Simulation summary

MnSnO3 (R-3c) was studied in r²SCAN+U, where its principal component of the electric field gradient at the oxygen site equals 7.38 ×10²¹ V/m², its O quadrupolar asymmetry parameter ηQ equals 0.71, its O quadrupolar coupling magnitude equals 4.57 MHz and its O NQR frequency ν_NQR (highest line) equals 1.27 MHz. Within DFT (r2SCAN), BaPdAl2 (Cmcm, #63) is found to have a principal component of the electric field gradient at the barium site of 13.8 ×10²¹ V/m², a Ba quadrupolar asymmetry parameter ηQ of 0.93, a Ba quadrupolar coupling magnitude of 78.7 MHz, a Ba NQR frequency ν_NQR (highest line) of 44.7 MHz, a principal component of the electric field gradient at the palladium site of 8.26 ×10²¹ V/m² and a Pd quadrupolar asymmetry parameter ηQ of 0.21. Within DFT (r2SCAN), WMnNi6 (P4/mmm, #123) is found to have a principal component of the electric field gradient at the tungsten site of 2.11 ×10²¹ V/m², a W quadrupolar asymmetry parameter ηQ of 0.00, a principal component of the electric field gradient at the manganese site of 0.54 ×10²¹ V/m², a Mn quadrupolar asymmetry parameter ηQ of 0.00, a Mn quadrupolar coupling magnitude of 4.30 MHz and a Mn NQR frequency ν_NQR (highest line) of 1.29 MHz. La5Al5Sn (P-6m2, #187) was studied in DFT (r2SCAN), where its principal component of the electric field gradient at the tin site equals 3.11 ×10²¹ V/m² and its Sn quadrupolar asymmetry parameter ηQ equals 0.00. Within DFT (r2SCAN), Rb2Cd2Si2O7 (P-31m, #162) is found to have a principal component of the electric field gradient at the silicon site of 4.09 ×10²¹ V/m² and a Si quadrupolar asymmetry parameter ηQ of 0.00. Within r²SCAN+rVV10, La5RuTe4 (I4/m, #87) is found to have a principal component of the electric field gradient at the ruthenium site of -31.9 ×10²¹ V/m², a Ru quadrupolar asymmetry parameter ηQ of 0.00, a Ru quadrupolar coupling magnitude of 354 MHz, a Ru NQR frequency ν_NQR (highest line) of 106 MHz, a principal component of the electric field gradient at the tellurium site of -5.72 ×10²¹ V/m² and a Te quadrupolar asymmetry parameter ηQ of 0.57. Within DFT (r2SCAN), La2MnIr3 (R-3m) is found to have a principal component of the electric field gradient at the lanthanum site of 4.19 ×10²¹ V/m², a La quadrupolar asymmetry parameter ηQ of 0.03, a La quadrupolar coupling magnitude of 20.9 MHz, a La NQR frequency ν_NQR (highest line) of 4.47 MHz, a principal component of the electric field gradient at the manganese site of -6.19 ×10²¹ V/m² and a Mn quadrupolar asymmetry parameter ηQ of 0.02. olivine-type LiCdPO4 was studied in DFT (r2SCAN), where its principal component of the electric field gradient at the phosphorus site equals -1.84 ×10²¹ V/m² and its P quadrupolar asymmetry parameter ηQ equals 0.41. Within DFT (r2SCAN), EuAu5 (P6/mmm) is found to have a principal component of the electric field gradient at the europium site of 11.6 ×10²¹ V/m², a Eu quadrupolar asymmetry parameter ηQ of 0.00, a Eu quadrupolar coupling magnitude of 253 MHz and a Eu NQR frequency ν_NQR (highest line) of 76.0 MHz. Within DFT (r2SCAN), Rh4Zn3Ga (P4/mmm, #123) is found to have a principal component of the electric field gradient at the rhodium site of 1.24 ×10²¹ V/m², a Rh quadrupolar asymmetry parameter ηQ of 0.72, a principal component of the electric field gradient at the gallium site of 0.11 ×10²¹ V/m², a Ga quadrupolar asymmetry parameter ηQ of 0.00, a Ga quadrupolar coupling magnitude of 0.448 MHz and a Ga NQR frequency ν_NQR (highest line) of 0.224 MHz. Within DFT (r2SCAN), Ce2PO2 (P-3m1, #164) is found to have a principal component of the electric field gradient at the phosphorus site of 0.14 ×10²¹ V/m², a P quadrupolar asymmetry parameter ηQ of 0.00, a principal component of the electric field gradient at the oxygen site of -1.07 ×10²¹ V/m², an O quadrupolar asymmetry parameter ηQ of 0.00, an O quadrupolar coupling magnitude of 0.661 MHz and an O NQR frequency ν_NQR (highest line) of 0.198 MHz. Y3Al (Pmmn, #59) was studied in DFT (r2SCAN), where its principal component of the electric field gradient at the aluminum site equals 1.04 ×10²¹ V/m², its Al quadrupolar asymmetry parameter ηQ equals 0.45, its Al quadrupolar coupling magnitude equals 3.69 MHz and its Al NQR frequency ν_NQR (highest line) equals 1.07 MHz. Within DFT (r2SCAN), Sr2PdSn2O8 (C2/m, #12) is found to have a principal component of the electric field gradient at the strontium site of -6.65 ×10²¹ V/m², a Sr quadrupolar asymmetry parameter ηQ of 0.10, a Sr quadrupolar coupling magnitude of 49.0 MHz, a Sr NQR frequency ν_NQR (highest line) of 8.17 MHz, a principal component of the electric field gradient at the tin site of 9.83 ×10²¹ V/m² and a Sn quadrupolar asymmetry parameter ηQ of 0.50. Within DFT (r2SCAN), Rh2VAl (P4/mmm, #123) is found to have a principal component of the electric field gradient at the aluminum site of -0.57 ×10²¹ V/m², an Al quadrupolar asymmetry parameter ηQ of 0.06, an Al quadrupolar coupling magnitude of 2.02 MHz and an Al NQR frequency ν_NQR (highest line) of 0.607 MHz. Within DFT (r2SCAN), Ag4InP10 (R3m, #160) is found to have a principal component of the electric field gradient at the indium site of -6.40 ×10²¹ V/m², an In quadrupolar asymmetry parameter ηQ of 0.00, an In quadrupolar coupling magnitude of 119 MHz and an In NQR frequency ν_NQR (highest line) of 19.9 MHz. Within DFT (r2SCAN), La5Ir2Sn (I4/mcm, #140) is found to have a principal component of the electric field gradient at the tin site of -3.69 ×10²¹ V/m² and a Sn quadrupolar asymmetry parameter ηQ of 0.00.